DFT results

crystal & symmetry & system & theory & remark & result \\
\hline
CaPdAl$_{6}$ & #123 & - & HSE06 hybrid DFT & - & wavenumber of the lowest-lying optical phonon at the Brillouin zone centre (negative if imaginary) 107.8 cm^-1 \\
Cs$_{3}$RbTe$_{2}$ & #115 & +1.5% isotropic strain within the (001) plane & PET-OMat-S (machine-learned potential) & - & wavenumber of the lowest-lying optical phonon at the Brillouin zone centre (negative if imaginary) 32.29 cm^-1 \\
AgCuIn2S4 & I-42m & - & DFT (PBEsol) & - & wavenumber of the lowest-lying optical phonon at the Brillouin zone centre (negative if imaginary) 48.89 cm^-1 \\
Ga7N3Sb4 & R3 & - & r2SCAN meta-GGA & - & wavenumber of the lowest-lying optical phonon at the Brillouin zone centre (negative if imaginary) 72.04 cm^-1 \\
NiAs-type titanium monosulfide & - & - & vdW-DF3-opt1 & - & wavenumber of the lowest-lying optical phonon at the Brillouin zone centre (negative if imaginary) 250.4 cm^-1 \\
Al$_{3}$P$_{2}$As & #119 & - & DFT-LDA & - & wavenumber of the lowest-lying optical phonon at the Brillouin zone centre (negative if imaginary) 102.3 cm^-1 \\
Na$_{2}$HgCl$_{4}$ (sodium tetrachloromercurate) & #65 & - & DFT (PBEsol) & - & wavenumber of the lowest-lying optical phonon at the Brillouin zone centre (negative if imaginary) 40.33 cm^-1; mean clamped-ion dielectric constant 3.060; polarization-averaged long-wavelength refractive index 1.749 \\
Mn$_{2}$RuC$_{6}$N$_{6}$ & #162 & - & HSE06 hybrid DFT & not the ground state & wavenumber of the lowest-lying optical phonon at the Brillouin zone centre (negative if imaginary) 116.0 cm^-1 \\